Q: What does DFT-HSE06 give for tetragonal BaO2 (No. 139) (+4.5% shear, axes [001] and [110])?
A: The computed energy band gap is 3.79 eV.

Task: estimate the DFT-HSE06 result for NbRu5 (No. 65).
Answer: computed energy band gap 0.00 eV

Task: estimate the HISS result for FeIr7 (No. 225) (external pressure of 20 GPa) (remark: not the ground state).
Answer: computed energy band gap 0.00 eV

Q: What does HISS give for Ca2GaSi (Amm2)?
A: The computed energy band gap is 0.00 eV.

Q: What does DFT-HSE06 give for Na2MgSiS4 (No. 121)?
A: The computed energy band gap is 4.20 eV.

Task: estimate the DFT-HSE06 result for LiHfRhSn (No. 216).
Answer: computed energy band gap 1.78 eV

Q: What does DFT-HSE06 give for beta-BaHfP2O8?
A: The computed energy band gap is 6.29 eV.

Q: What does DFT-r2SCAN give for Sc2Te2Se (No. 9) (+4.5% shear, axes [010] and [001])?
A: The computed energy band gap is 0.77 eV.